Calculated properties

Q: What does DFT-LDA give for a (110)-oriented fcc Ac surface (7.8 Å thick layer) (remark: doubtful: it includes the strain energy of another functional's geometry)?
A: The E_surf is 0.8 J m⁻².